{"formula": "ScRu5Al4", "sg": "P4/mmm", "case": "99Ru Mössbauer parameters", "xc": "DFT-r2SCAN", "average Mössbauer isomer shift (IS) referenced to ruthenium metal [mm/s]": -0.34}
{"formula": "V7Ru5", "sg": "Cmmm", "case": "99Ru Mössbauer parameters", "xc": "DFT-r2SCAN", "average Mössbauer isomer shift (IS) referenced to ruthenium metal [mm/s]": 0.12}
{"formula": "TiRu3P2", "sg": "Pmc21", "case": "99Ru Mössbauer parameters", "xc": "DFT-r2SCAN", "average Mössbauer isomer shift (IS) referenced to ruthenium metal [mm/s]": -0.42}
{"formula": "Y6Ru5Pt", "sg": "Immm", "case": "99Ru Mössbauer parameters", "xc": "DFT-r2SCAN", "average Mössbauer isomer shift (IS) referenced to ruthenium metal [mm/s]": -0.21}
{"formula": "Ca4Ru2O9", "sg": "P21/c", "case": "99Ru Mössbauer parameters", "xc": "DFT-r2SCAN", "average Mössbauer isomer shift (IS) referenced to ruthenium metal [mm/s]": 0.06}
{"formula": "LaRu2As2", "sg": "P4/nmm", "case": "99Ru Mössbauer parameters", "xc": "DFT-r2SCAN", "average Mössbauer isomer shift (IS) referenced to ruthenium metal [mm/s]": -0.45}
{"formula": "Ta5MnRu4", "sg": "P4/mmm", "case": "99Ru Mössbauer spectrum", "xc": "DFT-r2SCAN", "average Mössbauer isomer shift (IS) referenced to ruthenium metal [mm/s]": 0.00}
{"formula": "Zr4Ru3Pd", "sg": "Pmmm", "case": "99Ru Mössbauer parameters", "xc": "DFT-r2SCAN", "average Mössbauer isomer shift (IS) referenced to ruthenium metal [mm/s]": -0.01}
{"formula": "Ru3GaAl2", "sg": "Cmmm", "case": "99Ru Mössbauer parameters", "xc": "DFT-r2SCAN", "average Mössbauer isomer shift (IS) referenced to ruthenium metal [mm/s]": -0.45}
{"formula": "Sc5NbRu6", "sg": "Immm", "case": "99Ru Mössbauer parameters", "xc": "DFT-r2SCAN", "average Mössbauer isomer shift (IS) referenced to ruthenium metal [mm/s]": -0.09}
{"formula": "Sc4MgRu3", "sg": "P4/mmm", "case": "99Ru Mössbauer parameters", "xc": "DFT-r2SCAN", "average Mössbauer isomer shift (IS) referenced to ruthenium metal [mm/s]": -0.07}
{"formula": "Ta5Ru6Zn", "sg": "Cmmm", "case": "99Ru Mössbauer parameters", "xc": "DFT-r2SCAN", "average Mössbauer isomer shift (IS) referenced to ruthenium metal [mm/s]": -0.11}
{"formula": "Hf4Ru3Zn", "sg": "Pmmm", "case": "99Ru Mössbauer parameters", "xc": "DFT-r2SCAN", "average Mössbauer isomer shift (IS) referenced to ruthenium metal [mm/s]": -0.02}
{"formula": "Ti6NbRu5", "sg": "Immm", "case": "99Ru Mössbauer spectrum", "xc": "DFT-r2SCAN", "average Mössbauer isomer shift (IS) referenced to ruthenium metal [mm/s]": 0.04}
{"formula": "Y3NbRu4", "sg": "P4/mmm", "case": "99Ru Mössbauer parameters", "xc": "DFT-r2SCAN", "average Mössbauer isomer shift (IS) referenced to ruthenium metal [mm/s]": -0.12}
{"formula": "HfRuGe2", "sg": "Pbam", "case": "99Ru Mössbauer parameters", "xc": "DFT-r2SCAN", "average Mössbauer isomer shift (IS) referenced to ruthenium metal [mm/s]": -0.47}
{"formula": "LuBiRu2O7", "sg": "Imma", "case": "99Ru Mössbauer parameters", "xc": "DFT-r2SCAN", "average Mössbauer isomer shift (IS) referenced to ruthenium metal [mm/s]": -0.27}
{"formula": "WRu6Al5", "sg": "Cmmm", "case": "99Ru Mössbauer parameters", "xc": "DFT-r2SCAN", "average Mössbauer isomer shift (IS) referenced to ruthenium metal [mm/s]": -0.34}
{"formula": "V5MnRu6", "sg": "Cmmm", "case": "99Ru Mössbauer parameters", "xc": "DFT-r2SCAN", "average Mössbauer isomer shift (IS) referenced to ruthenium metal [mm/s]": 0.04}
{"formula": "La3Ru2Ga2", "sg": "P21/m", "case": "99Ru Mössbauer parameters", "xc": "DFT-r2SCAN", "average Mössbauer isomer shift (IS) referenced to ruthenium metal [mm/s]": -0.15}
{"formula": "ZrRu3Al2", "sg": "P4/mmm", "case": "99Ru Mössbauer parameters", "xc": "DFT-r2SCAN", "average Mössbauer isomer shift (IS) referenced to ruthenium metal [mm/s]": -0.32}
{"formula": "V5FeRu6", "sg": "Cmmm", "case": "99Ru Mössbauer parameters", "xc": "DFT-r2SCAN", "average Mössbauer isomer shift (IS) referenced to ruthenium metal [mm/s]": 0.04}
{"formula": "Ti3Ru4Si", "sg": "R-3m", "case": "99Ru Mössbauer parameters", "xc": "DFT-r2SCAN", "average Mössbauer isomer shift (IS) referenced to ruthenium metal [mm/s]": -0.16}
{"formula": "La8Ru3Rh2", "sg": "C2/m", "case": "99Ru Mössbauer parameters", "xc": "DFT-r2SCAN", "average Mössbauer isomer shift (IS) referenced to ruthenium metal [mm/s]": 0.23}
{"formula": "Nb4CrRu3", "sg": "P4/mmm", "case": "99Ru Mössbauer parameters", "xc": "DFT-r2SCAN", "average Mössbauer isomer shift (IS) referenced to ruthenium metal [mm/s]": 0.03}
{"formula": "Zr3Nb3Ru10B4", "sg": "Amm2", "case": "99Ru Mössbauer parameters", "xc": "DFT-r2SCAN", "average Mössbauer isomer shift (IS) referenced to ruthenium metal [mm/s]": -0.12}
{"formula": "Ti5VRu4", "sg": "P4/mmm", "case": "99Ru Mössbauer parameters", "xc": "DFT-r2SCAN", "average Mössbauer isomer shift (IS) referenced to ruthenium metal [mm/s]": 0.03}
{"formula": "Cu3RuO6", "sg": "R-3", "case": "99Ru Mössbauer parameters", "xc": "DFT-r2SCAN", "average Mössbauer isomer shift (IS) referenced to ruthenium metal [mm/s]": 0.15}
{"formula": "Sc2NiRu5B2", "sg": "P4/mbm", "case": "99Ru Mössbauer parameters", "xc": "DFT-r2SCAN", "average Mössbauer isomer shift (IS) referenced to ruthenium metal [mm/s]": -0.13}
{"formula": "Ru5Rh4", "sg": "I4/mmm", "case": "99Ru Mössbauer parameters", "xc": "DFT-r2SCAN", "average Mössbauer isomer shift (IS) referenced to ruthenium metal [mm/s]": 0.00}
{"formula": "ZrRu5Al4", "sg": "P4/mmm", "case": "99Ru Mössbauer parameters", "xc": "DFT-r2SCAN", "average Mössbauer isomer shift (IS) referenced to ruthenium metal [mm/s]": -0.35}
{"formula": "Hf3Ru2", "sg": "P4/mmm", "case": "99Ru Mössbauer parameters", "xc": "DFT-r2SCAN", "average Mössbauer isomer shift (IS) referenced to ruthenium metal [mm/s]": -0.09}